Calculated properties

[a mean-field microkinetic model on RPBE//rev-vdW-DF2 (worse than guessing on published processes)] thermal ALD of RuAl on Al/Ru-terminated RuAl(110) from RuCp2, then Al(CH3CH(CH2)CH3)3, doses: 10 Pa for 2 s then 100 Pa for 10 s, with 5 s purges (remark: this model missed its lab check; the model has no sink for the precursor's carbon, so any that stays limits growth; no growth of RuAl; that may be false, as this functional puts deposition too far uphill): net Al growth per cycle (100 °C) = 0.00 atoms/nm², net Ru growth per cycle (100 °C) = 0.00 atoms/nm²